Q: What does r²SCAN+rVV10 give for tetrakis(dimethylamido)molybdenum adsorbed on amorphous Al2O3 with 7.2 OH per nm² (1.11 nm² cell) (remark: a lower, reacted state exists; a structure isn't fully relaxed; one patch of a glass that a learned potential made; the slab has a lower form)?
A: The shortest nitrogen–aluminum distance, from the molecule to the surface is 1.99 Å, the shortest nitrogen–hydrogen distance, from the molecule to the surface is 2.12 Å, the relative lengthening of the molecule's most elongated Mo-N bond upon adsorption is 12 % and the q<sub>Bader</sub> of the adsorbed molecule is 0.02 e.